Simulation summary

Calculations on Ti<sub>2</sub>Pd<sub>3</sub> on top of Si(001) with r2SCAN yield a specific interface energy γ<sub>i</sub> of 0.27 J/m2.